| Crystal | Symmetry | Case | Theory | Remark | Result |
|---|---|---|---|---|---|
| hafnium mononitride | Fm-3m, #225 | - | r2SCAN | not checked against measurements | bulk ballistic conductance per unit area along [1-21] at 300 K 1.16 ×10¹⁵ S/m² |
| Al3Hf | I4/mmm, #139 | Al3Ti-type structure | RPBE on rescaled r2SCAN geometries | not checked against measurements | bulk ballistic conductance per unit area along [100] at 300 K 0.510 ×10¹⁵ S/m² |
| ditantalum silicide | I4/mcm, #140 | - | RPBE on rescaled r2SCAN geometries | not checked against measurements | bulk ballistic conductance per unit area along [1-1-1] at 300 K 0.443 ×10¹⁵ S/m² |
| zirconium disilicide | Cmcm, #63 | - | RPBE on rescaled r2SCAN geometries | not checked against measurements | bulk ballistic conductance per unit area along [100] at 300 K 0.341 ×10¹⁵ S/m² |